Calculated properties

Formula, Space group, System, Theory, Remark, Result
amorphous oxide with a metal composition of In:Ga:Zn = 1:4:1, -, "O atom (bonded to 3 Ga; 2.80 Å from the defect) at interstitial H (charge -1; as a hydroxyl; nearest metals Ga at 2.3 Å, Ga at 2.4 Å, Ga at 2.6 Å, Ga at 2.7 Å and Ga at 2.8 Å)", HSE06 on r²SCAN geometries, "such values missed their lab check; a learned potential made the glass; metals trap two of the electrons, and in HSE06 such forms are almost never as stable as charge +1; includes a lasting rearrangement of the glass", quadrupole coupling C_Q of ¹⁷O 3.19 MHz
rutile O₂Sn, -, "complex formed by substitutional Ta on the Sn site and substitutional Ga on the Sn site, charge +1, spin 1/2, about Cs symmetry, nucleus: Sn with 6 O at 2.06 to 2.07 Å, 4.66 Å from the atom with the most spin", HSE06, the isotropic part lacks core polarization, principal ¹¹⁹Sn hyperfine value (smallest in size) 13.1 MHz; principal ¹¹⁹Sn hyperfine value (middle in size) 13.2 MHz; principal ¹¹⁹Sn hyperfine value (largest in size) 14.3 MHz
tetragonal GeO₂, -, "substitutional Os on the Ge site, N↑ − N↓ equivalent to 2 μB at q = 0 and 1 μB at q = -1", HISS, this method missed its lab check, transition level above valence band (0/-1) 4.30 eV; transition level below conduction band (0/-1) 0.74 eV
a-GaZnO (Ga:Zn = 2:1), -, "O atom (neighbours Ga at 1.84 Å (which has 4 O), Ga at 1.88 Å (4 O), Ga at 1.92 Å (5 O); 1.85 Å from the defect) at an O vacancy (charge +2; the missing O was bonded to 2 Ga and 1 Zn; nearest metals Ga at 1.9 Å, Ga at 2.2 Å, Zn at 2.5 Å, Ga at 3.4 Å and Ga at 3.5 Å)", r²SCAN ΔSCF, "not checked against measurements; a learned potential made the glass; without the cell's charged background, about 0.2 eV higher per unit of positive charge", core-level O 1s binding-energy shift (relative to its element's mean in the defect-free film) 1.24 eV
amorphous Zr₂Al₂O₇ network, -, "reaction Al-O + H2 → Al-H + H-O of one molecule with one Al-O bond, attack at Al 5-fold coordinated by O, leaving O linked to 2 Al and 1 Zr at 104° and 136° to the reacting bond, one 1.81 Å bond chosen for low product energy", r²SCAN+rVV10, a learned potential made the glass; the attacked bond doesn't fully break, zero-point correction to the transition-state energy (relative to the free gas and the empty glass) 0.17 eV
clean TiN(100) surface, -, "Si atom (bonded to 3 O and C, and to N of the surface) of intact adsorbed Si(nPr)(OMe)3, adsorbate coverage of 0.56 per nm²", r²SCAN on r²SCAN+rVV10 geometries, the hole is probably overscreened in this small cell, "Bader charge of Si (with the core hole, counting its charge) 2.69 e; adsorbate's gain of Bader electrons with the core hole (which overstates the charge transfer) 0.67"
Al8Mo3, C2/m, "interstitial C next to a vacancy of Al, vacancy on the 4i Al site whose nearest neighbor is Al at 2.68 Å, cell with β = 101°", r²SCAN, not checked against measurements; it's magnetic in only some functionals, "formation energy relative to that of C's most stable site (extreme Al-rich limit, where a native defect costs no energy) 1.88 eV; formation energy relative to that of C's most stable site (extreme Mo-rich limit, where a native defect costs no energy) 0.84 eV; formation energy relative to that of C's most stable site (chemical potentials midway between their two extremes) 1.36 eV"
amorphous Si₃N₄ functionalized with NH₂ (4.3/nm²) and NH (4.3/nm²), -, "etch step (*N)2SiF2 + HF(g) → (*N)SiF3 + *NH (HF breaking the Si-N back bond; once the site has reacted with 1 HF), reacting Si: initial d(Si-F) = 1.59, 1.60 Å, d(Si-N) = 1.72, 1.73 Å, 1.72 Å bond broken, 1.16 nm² supercell", rev-vdW-DF2//r²SCAN+rVV10, "not checked against measurements; its edge-sharing tetrahedra may be unusually reactive; one patch of a glass that a learned potential made; one site of one small amorphous model; the surface is metastable, as it has a lower form", reaction energy (from the separated reactants to the product) -0.91 eV
"freestanding (101̄0)-oriented film of wurtzite AlN (P63mc, 6 cation layers thick)", -, "3×2 lateral cell (92 Å²), no adsorbates, 1 substitutional Lu at Al sites, dopants in the subsurface cation layer", PBEsol on r²SCAN+rVV10 geometries, the same calculation in r2SCAN+rVV10 missed its lab check, segregation energy from the film's middle (negative if favorable) -0.237 eV per Lu
gaseous MnI3, -, name: manganese triiodide, binary-encounter-Bethe (BEB) theory on G0W0 levels//ωB97X-D3(BJ), not checked against measurements; spin-contaminated, peak total electron-impact ionization cross section 19.6 Å²; electron energy at the peak of the ionization cross section 56 eV
BN, F-43m, "Mg on B's site, net spin 1 μB at charge 0 and 0 μB at charge -1", HISS, -, mass-weighted displacement ΔQ between the charge states (0/-1) 0.56 amu^½ Å; largest displacement of an atom between the charge states (0/-1) 0.08 Å
otherwise hydrogen-terminated 4H-SiC(112̄0) surface, -, "reaction SiCl2(g) + CH3* → CH2(SiHCl2)* (insertion in a surface bond) at a surface Si atom, H adsorbed on a neighboring C atom, simulation cell of 1.07 nm²", transition-state theory on r²SCAN+rVV10, not checked against measurements; a higher saddle may lie on the way, "log10 of the rate of crossing the barrier in s⁻¹ (from the gas at 1 Torr, per free site, 1100 °C) -3.2; log10 of the rate of crossing the barrier in s⁻¹ (from the gas at 1 Torr, per free site, 1350 °C) -2.3; log10 of the rate of crossing the barrier in s⁻¹ (from the gas at 1 Torr, per free site, 1600 °C) -1.7; log10 of the rate constant of crossing the barrier in s⁻¹ (from the adsorbed state, 1100 °C) 5.5; log10 of the rate constant of crossing the barrier in s⁻¹ (from the adsorbed state, 1350 °C) 6.6; log10 of the rate constant of crossing the barrier in s⁻¹ (from the adsorbed state, 1600 °C) 7.4"
AlRh, No. 221, "interstitial Ar atom, Ar(g) → Ar at the minimum-energy site, neighbors: 2 Al, 4 Rh", r²SCAN, "not checked against measurements; the small cell strains the interstitial, raising its energy", solution energy (without zero-point energy) 13.38 eV; solution energy (with zero-point energy) 13.43 eV
sinoite (N₂OSi₂), -, substitutional P on the Si site, r²SCAN, -, Bader charge of the P atom (defect charge -3) 0.77 e
monoclinic O₂Zr, -, "complex formed by substitutional Nb on the Zr site and substitutional Cl on the O site, charge -1, spin 1/2, on the O site with 3 Zr at a mean 2.09 Å, about C1 symmetry, nucleus: O with 3 Zr at 2.05 to 2.16 Å, 3.42 Å from the atom with the most spin", r²SCAN on HSE06 geometries, in a test radical the isotropic part was over 25% off the all-electron value, isotropic ¹⁷O hyperfine coupling a -5.26 MHz; axial ¹⁷O hyperfine coupling b (A∥ = a + 2b) -1.97 MHz
gaseous Cu(dmae)2, -, name: bis(2-dimethylaminoethoxo)copper, ωB97X-D3(BJ), -, Hirshfeld charge on the Cu atom 0.57 e; Hirshfeld charge on each 2-dimethylaminoethoxo ligand -0.28 e; Hirshfeld spin population on the Cu atom 0.66; Hirshfeld spin population on each 2-dimethylaminoethoxo ligand 0.17
a parallel bilayer of MoSi2N4 midway between AbBcBbA BcCaCcB and AbBcBbA CaAbAaC stacking, -, "at -2% biaxial strain, sites lettered from the bottom, anions in capitals", r²SCAN+rVV10, not checked against measurements, energy relative to AbBcBbA BcCaCcB stacking 10.73 meV per unit cell; interlayer spacing between the facing atomic planes 3.071 Å
gaseous CrO2(OiPr)2, -, name: diisopropoxodioxochromium, r²SCAN-D4//ωB97X-D3(BJ), not checked against measurements; the double hybrid and the other functionals disagree; the ion is at best metastable, adiabatic ionization energy 9.31 eV
C, Fd-3m, "Ti on C's site at the Lomer edge dislocation, Burgers vector 1/2⟨110⟩, line along ⟨110⟩, glide plane (001), core structure: 5/7 ring, one defect per 10.1 Å of line", r²SCAN, the crystal between the cell's cores is strongly sheared, "distance from Ti to its nearest atom (in the bulk, charge 0) 1.80 Å; Löwdin charge of Ti (in the bulk, charge 0) 0.89 e; relaxation volume (in the bulk, charge 0) 11.4 Å³"
amorphous form of In₂O₃, -, "O atom (bonded to 4 In; 3.69 Å from the defect) at interstitial H (charge -1; as H on metal; nearest metals In at 1.8 Å, In at 2.0 Å, In at 2.9 Å, In at 3.1 Å and In at 3.1 Å)", HSE06 on r²SCAN geometries, such values missed their lab check; a learned potential made the glass; usually not the lowest form at this charge; includes a lasting rearrangement of the glass, quadrupole coupling C_Q of ¹⁷O 1.56 MHz
a-InZnO (In:Zn = 5:1), -, "O atom (bonded to 3 In; 3.76 Å from the defect) at interstitial H (charge +1; as a hydroxyl; nearest metals In at 2.6 Å, In at 2.8 Å, In at 2.9 Å, In at 2.9 Å and In at 3.1 Å)", r²SCAN, "not checked against measurements; a learned potential made the glass; without the cell's charged background, about 0.2 eV higher per unit of positive charge; with the core hole its sign may differ", initial-state O 1s binding-energy shift (relative to its element's mean in the defect-free film) -0.59 eV; initial-state O 1s binding-energy shift (relative to the same atom without the defect) -0.15 eV
amorphous oxide with a metal composition of In:Ga:Zn = 2:3:1, -, "Zn atom (bonded to 4 O; 2.87 Å from the defect) at an O vacancy (charge 0; the missing O was bonded to 2 In and 1 Ga; nearest metals Ga at 1.5 Å, In at 2.4 Å, In at 2.5 Å, Zn at 2.9 Å and Ga at 2.9 Å)", HSE06 on r²SCAN geometries, such values missed their lab check; a learned potential made the glass, quadrupole coupling C_Q of ⁶⁷Zn 17.3 MHz
AlAs₈Ga₇, No. 216, "substitutional Se on the As site, ordered-alloy host, Wyckoff position 16e, coordinated by 1 Al and 3 Ga (mean bond length 2.45 Å)", r²SCAN, -, Bader charge of the Se atom (defect charge +1) -1.02 e
reaction Rh(hfac)(CO)₂* → Rh(CF₃C(O)CC(CF₃)O)(CO)₂* + H* on Rh(111) precovered with 2.5 CH₃ per nm², -, "1.57 nm² cell, hfac: hexafluoroacetylacetonate", RPBE//rev-vdW-DF2, the search may have missed a lower arrangement of the layer, "activation barrier from the adsorbed reactant 1.09 eV; energy of the transition state relative to the gas-phase reactant 0.66 eV; energy of the transition state less that on the clean surface, both relative to the gas -0.22 eV"